- amorphous InZnO_x (In/Zn = 1/1), 11 non-hydroxyl O atoms (those within 4 Å of the defect) at interstitial H (charge +1; as a hydroxyl; nearest metals In at 2.5 Å, In at 2.7 Å, In at 2.7 Å, Zn at 2.8 Å and Zn at 2.9 Å): r²SCAN (remark: not checked against measurements; a learned potential made the glass; includes a lasting rearrangement of the glass; without the cell's charged background, about 0.2 eV higher per unit of positive charge) mean initial-state O 1s binding-energy shift (relative to the same atoms without the defect) 0.07 eV
- a-InGaZnO4 obtained at a quenching rate of 3 K ps⁻¹, 13 non-hydroxyl O atoms (those within 4 Å of the defect) at interstitial H (charge +1; as a hydroxyl; nearest metals Ga at 2.5 Å, Ga at 2.6 Å, In at 2.6 Å, In at 2.7 Å and In at 2.7 Å): r²SCAN (remark: not checked against measurements; a learned potential made the glass; without the cell's charged background, about 0.2 eV higher per unit of positive charge) mean initial-state O 1s binding-energy shift (relative to the same atoms without the defect) 0.09 eV
- amorphous In-Ga-Zn oxide (In:Ga:Zn = 1:3:2), 11 non-hydroxyl O atoms (those within 4 Å of the defect) at interstitial H (charge -1; as a hydroxyl; nearest metals Zn at 2.4 Å, Zn at 2.5 Å, Zn at 2.8 Å, In at 2.9 Å and Ga at 2.9 Å): r²SCAN (remark: not checked against measurements; a learned potential made the glass; metals trap two of the electrons, and in HSE06 such forms are almost never as stable as charge +1; without the cell's charged background, about 0.2 eV higher per unit of positive charge) mean initial-state O 1s binding-energy shift (relative to the same atoms without the defect) -0.15 eV
- amorphous In-Ga-Zn-O (In:Ga:Zn = 2:1:1), 13 O atoms (those within 4 Å of the defect) at an O vacancy holding one H (charge -1; as H on metal; the missing O was bonded to 3 In and 1 Zn; nearest metals Zn at 1.9 Å, In at 2.2 Å, In at 2.2 Å, In at 2.8 Å and Zn at 3.5 Å): r²SCAN (remark: not checked against measurements; a learned potential made the glass; it may ionize in a larger cell; metals trap two of the electrons, and in HSE06 such forms are almost never as stable as charge +1; without the cell's charged background, about 0.2 eV higher per unit of positive charge) mean initial-state O 1s binding-energy shift (relative to the same atoms without the defect) -0.01 eV
- amorphous In-Ga-Zn-O (In:Ga:Zn = 1:1:2), 9 non-hydroxyl O atoms (those within 4 Å of the defect) at interstitial H (charge -1; as a hydroxyl; nearest metals Ga at 2.4 Å, In at 2.7 Å, In at 2.8 Å, Zn at 3.0 Å and In at 3.0 Å): r²SCAN (remark: not checked against measurements; a learned potential made the glass; it may ionize in a larger cell; metals trap two of the electrons, and in HSE06 such forms are almost never as stable as charge +1; includes a lasting rearrangement of the glass; without the cell's charged background, about 0.2 eV higher per unit of positive charge) mean initial-state O 1s binding-energy shift (relative to the same atoms without the defect) -0.01 eV
- amorphous In-Ga-Zn-O (In:Ga:Zn = 10:1:1), 12 O atoms (those within 4 Å of the defect) at an O vacancy holding one H (charge +1; as H on metal; the missing O was bonded to 3 In; nearest metals In at 2.1 Å, In at 2.2 Å, In at 2.3 Å, In at 3.5 Å and In at 3.8 Å): r²SCAN (remark: not checked against measurements; a learned potential made the glass; without the cell's charged background, about 0.2 eV higher per unit of positive charge) mean initial-state O 1s binding-energy shift (relative to the same atoms without the defect) 0.18 eV
- amorphous HfO2 on an amorphous InGa3Zn2O8 substrate, model's 2 O atoms bonded to three Zn and one Ga in the amorphous InGa3Zn2O8 in a stack: PBEsol on HSE06 geometries (remark: atoms' shifts narrowly missed their lab check; one small model of the interface) mean initial-state O 1s binding-energy shift (relative to the mean line inside the amorphous InGa3Zn2O8) 0.10 eV, lowest initial-state O 1s binding-energy shift (relative to the mean line inside the amorphous InGa3Zn2O8) 0.01 eV, highest initial-state O 1s binding-energy shift (relative to the mean line inside the amorphous InGa3Zn2O8) 0.19 eV
- amorphous In-Ga-Zn-O (In:Ga:Zn = 1:2:1), 13 O atoms (those within 4 Å of the defect) at interstitial H (charge -1; as H on metal; nearest metals Zn at 1.5 Å, Ga at 2.1 Å, In at 3.3 Å, Zn at 3.4 Å and Ga at 3.5 Å): r²SCAN (remark: not checked against measurements; a learned potential made the glass; usually not the lowest form at this charge; includes a lasting rearrangement of the glass; without the cell's charged background, about 0.2 eV higher per unit of positive charge) mean initial-state O 1s binding-energy shift (relative to the same atoms without the defect) 0.09 eV
- amorphous In-Ga-Zn-O (In:Ga:Zn = 4:1:1), 13 O atoms (those within 4 Å of the defect) at an O vacancy (charge 0; the missing O was bonded to 2 In and 1 Ga; nearest metals In at 1.6 Å, In at 1.8 Å, Ga at 2.8 Å, In at 3.2 Å and In at 3.9 Å): r²SCAN (remark: not checked against measurements; a learned potential made the glass; includes a lasting rearrangement of the glass) mean initial-state O 1s binding-energy shift (relative to the same atoms without the defect) 0.02 eV
- amorphous In-Ga-Zn-O (In:Ga:Zn = 2:2:1), 12 O atoms (those within 4 Å of the defect) at interstitial H (charge -1; as H on metal; nearest metals In at 1.7 Å, In at 3.1 Å, In at 3.2 Å, Ga at 3.4 Å and Ga at 3.5 Å): r²SCAN (remark: not checked against measurements; a learned potential made the glass; usually not the lowest form at this charge; includes a lasting rearrangement of the glass; without the cell's charged background, about 0.2 eV higher per unit of positive charge) mean initial-state O 1s binding-energy shift (relative to the same atoms without the defect) 0.00 eV
- In2O3 (amorphous), 11 O atoms (those within 4 Å of the defect) at an O vacancy (charge 0; the missing O was bonded to 3 In; nearest metals In at 1.5 Å, In at 2.0 Å, In at 2.3 Å, In at 3.4 Å and In at 3.6 Å): r²SCAN (remark: not checked against measurements; a learned potential made the glass; it may ionize in a larger cell) mean initial-state O 1s binding-energy shift (relative to the same atoms without the defect) 0.05 eV
- amorphous Ga2O3, 13 O atoms (those within 4 Å of the defect) at an O vacancy holding one H (charge +1; as H on metal; the missing O was bonded to 3 Ga; nearest metals Ga at 1.7 Å, Ga at 1.9 Å, Ga at 2.5 Å, Ga at 3.1 Å and Ga at 3.5 Å): r²SCAN (remark: not checked against measurements; a learned potential made the glass; without the cell's charged background, about 0.2 eV higher per unit of positive charge) mean initial-state O 1s binding-energy shift (relative to the same atoms without the defect) 0.18 eV
- amorphous Ga-Zn oxide (Ga:Zn = 1:2), 10 O atoms (those within 4 Å of the defect) at an O vacancy (charge +2; the missing O was bonded to 2 Ga and 2 Zn; nearest metals Zn at 1.6 Å, Zn at 2.1 Å, Ga at 2.4 Å, Ga at 2.9 Å and Zn at 3.1 Å): r²SCAN (remark: not checked against measurements; a learned potential made the glass; includes a lasting rearrangement of the glass; without the cell's charged background, about 0.2 eV higher per unit of positive charge) mean initial-state O 1s binding-energy shift (relative to the same atoms without the defect) 0.10 eV
- amorphous GaZnO_x (Ga/Zn = 1/1), 10 O atoms (those within 4 Å of the defect) at an O vacancy (charge +2; the missing O was bonded to 2 Ga and 2 Zn; nearest metals Ga at 1.8 Å, Ga at 2.4 Å, Zn at 2.5 Å, Zn at 2.8 Å and Zn at 2.8 Å): r²SCAN (remark: not checked against measurements; a learned potential made the glass; includes a lasting rearrangement of the glass; without the cell's charged background, about 0.2 eV higher per unit of positive charge) mean initial-state O 1s binding-energy shift (relative to the same atoms without the defect) 0.22 eV
- monoclinic HfO2(010) between Pt(111) electrodes, model's 49 O atoms bonded to three Hf in the monoclinic HfO2(010) in a stack: PBEsol on r²SCAN geometries (remark: atoms' shifts narrowly missed their lab check; one small model of the interface; the shift's zero is unsure by a few tenths of an eV) mean initial-state O 1s binding-energy shift (relative to the mean line 3 to 5.5 Å from the metal in the monoclinic HfO2(010)) -0.23 eV, lowest initial-state O 1s binding-energy shift (relative to the mean line 3 to 5.5 Å from the metal in the monoclinic HfO2(010)) -0.44 eV, highest initial-state O 1s binding-energy shift (relative to the mean line 3 to 5.5 Å from the metal in the monoclinic HfO2(010)) 0.21 eV